Simulation summary

Task: estimate the r2SCAN meta-GGA result for cobalt interstitial in amorphous Al₂SiO₅ (in charge state +3, E_F = (E_VBM + E_CBM)/2, averaged over the most favourable site per cell) (remark: not checked against measurements; a learned potential made the glass; charge or spin leaves the guest in some cells).
Answer: solution energy (against bulk Co) 4.37 eV and solution energy (against a free Co atom) -0.26 eV

Task: estimate the r2SCAN+rVV10 on r2SCAN geometries result for tin interstitial in amorphous Si₄O₅N₂ (charge state q = 0, lowest-energy site per supercell, averaged over supercells) (remark: not checked against measurements; a learned potential made the glass).
Answer: solution energy (against bulk Sn) 1.12 eV and solution energy (against a free Sn atom) -2.27 eV

Q: What does HSE06 on r2SCAN geometries give for cobalt interstitial in amorphous Zr₂Al₂O₇ (charge state q = 0, lowest-energy site per supercell, averaged over supercells) (remark: not checked against measurements; a learned potential made the glass; charge or spin leaves the guest in some cells)?
A: The solution energy (against a free Co atom) is -1.25 eV.

Task: estimate the r2SCAN meta-GGA result for lanthanum interstitial in amorphous Ru₄₆W₂₈N₂₆ (relaxation started from the biggest holes in the network, averaged over sites) (remark: not checked against measurements; a learned potential made the glass; an estimate, as the glass settled further at some sites).
Answer: solution energy (against bulk La) -2.16 eV

Q: What does PBEsol on r2SCAN geometries give for interstitial Mg in TiB2 (P6/mmm) (remark: not checked against measurements; may not be converged with the cell's size; it pushes an atom of B off its site)?
A: The solution energy (against bulk Mg) is 11.77 eV.

Q: What does r2SCAN meta-GGA give for an extra Rh atom in borosilicate glass with four B to 15 Si (charge -1, Fermi level at mid-gap, mean over cells' lowest sites) (remark: not checked against measurements; the glass is a bond-switching model)?
A: The solution energy (against bulk Rh) is 4.94 eV and the solution energy (against a free Rh atom) is -0.47 eV.

Task: estimate the PBEsol on r2SCAN geometries result for substitutional hafnium on the molybdenum site (Hf_Mo) in Mo1 P1 (No. 187) (remark: not checked against measurements).
Answer: solution energy (against bulk Hf and bulk Mo) -0.54 eV

Task: estimate the PBEsol on r2SCAN geometries result for substitutional titanium on the silicon site (Ti_Si) in Rh1 Si1 (No. 62) (chemical-potential range limited by precipitation of the pure elements or by vacancies forming spontaneously, without other compounds as competing phases) (remark: not checked against measurements).
Answer: solution energy (Rh-rich, Ti from bulk Ti) -0.52 eV and solution energy (Si-rich, Ti from bulk Ti) 1.25 eV

Task: estimate the RPBE on r2SCAN geometries result for Ca on W's site in WC (P-6m2) (rich limits set by the pure elements or spontaneous vacancies, ignoring other compounds) (remark: not checked against measurements; may not be converged with the cell's size).
Answer: solution energy (W-rich, Ca from bulk Ca) 5.80 eV and solution energy (C-rich, Ca from bulk Ca) 5.39 eV

Q: What does r2SCAN meta-GGA give for substitutional beryllium on the tantalum site (Be_Ta) in N1 Ta1 (No. 189) (most favorable crystallographically distinct site, rich conditions limited only by the pure elements or spontaneous vacancies, no other intermetallics or compounds included) (remark: not checked against measurements; may not be converged with the cell's size)?
A: The solution energy (Ta-rich, Be from bulk Be) is 2.15 eV and the solution energy (N-rich, Be from bulk Be) is -0.55 eV.

Task: estimate the r2SCAN meta-GGA result for the rhodium interstitial (Rhᵢ) in Si2 Zr1 (No. 63) (remark: not checked against measurements).
Answer: solution energy (against bulk Rh) -1.42 eV

Task: estimate the r2SCAN+rVV10 result for one HCl molecule in GeSe₂ in non-crystalline form (site of lowest insertion energy in one supercell, nearest atom of the unperturbed glass 3.35 Å from its center, tightest contact H–Se 2.35 Å) (remark: not checked against measurements; a learned potential made the glass).
Answer: solution energy (from the free gas, negative if bound) -0.37 eV and zero-point correction to the solution energy 0.03 eV